Crystal & Space group & Case & Theory & Largest paramagnetic-state d-shell local moment at long times [μB] & Largest instantaneous d-shell moment m_inst [μB] \\
\hline
PdSnF6 & R-3 & -0.75% biaxial strain in the (0001) plane & PBEsol+DMFT & 1.848 & 1.887 \\